First-principles data

| Compound | Case | Theory | Remark | +5/0 trap level above the valence band edge of amorphous In2O3 [eV] |
|---|---|---|---|---|
| an O vacancy with added NH near the interface of amorphous HfO2 on amorphous In2O3 | 0.0 Å into the amorphous HfO2 from interface 1 | DFT (r2SCAN) | one site in one model; the glass itself may hold the carrier; the passivant doesn't stay bonded at the defect; the defect moves or rebonds away from this site; its depth differs with its charge; the same calculation in HSE06 missed its lab check | 0.86 |